Simulation summary

Er3Cu4Ge4 (Immm), (121) surface
functional: RPBE
hydrogen adsorption energy calculated with the RPBE functional: -0.33 eV
sulfur adsorption energy calculated with the RPBE functional: -1.98 eV
RPBE adsorption energy difference E_ads(H) − E_ads(S): 1.66 eV

Rh-Pt compound RhPt (R-3m, No. 166)
functional: DFT-r2SCAN
remark: −2.27 eV on another face
CO adsorption energy using the regularized-restored SCAN (r²SCAN) functional: -2.05 eV

hafnium aluminum silicide Hf2AlSi2 (Immm, No. 71), (011) facet
functional: DFT-r2SCAN
surface formation energy: 1.52 J/m²

Bi4As2S3(0001) surface (P-3m1, No. 164)
functional: r2SCAN+rVV10
ionization potential: 6.20 eV

CdZnTe2 (I-42d), neutral Cd vacancy
functional: r2SCAN+rVV10
total magnetic moment change ΔM upon vacancy formation: 0.00 Bohr magnetons

Mg15ZrSi16O48 (Cmm2), (111) surface
functional: DFT-r2SCAN
surface formation energy: 0.77 J/m²

Sr-Hg-In compound SrHg2In2 (I4/mmm, No. 139)
functional: r2SCAN+rVV10
shear elastic modulus: 20 GPa
Young modulus: 54 GPa

RaTm2O4 (Cmcm)
functional: the study of doping limits (r2SCAN, against HSE06's band edges)
n-type dopability limit below the conduction-band minimum (CBM): -0.01 eV
p-type pinning energy relative to the VBM: 0.68 eV